First-principles data

Task: estimate the r2SCAN+SOC result for Si substituting for Ga in Sc2ZnGa (P4/mmm) (1 in 8).
Answer: substitutional energy 0.1 eV

Task: estimate the HISS result for Ba5SSe4 (Immm, no. 71).
Answer: computed minimum vertical band gap 3.220 eV and harmonic mean of the directional hole effective masses 0.525 m₀

Q: What does PBEsol give for a neutral O vacancy (site 2 of 4) in MnVP2O8F2 (P-1) (28-atom cell)?
A: The cell spin magnetic moment is 10 Bohr magnetons and the max. atomic spin moment ms is 3.369 Bohr magnetons.

Task: estimate the LDA result for PtAu8Ag6 (R-3, no. 148).
Answer: density of electronic states g(E) within roughly 0.4 eV on either side of the Fermi level 0.275 states/eV per atom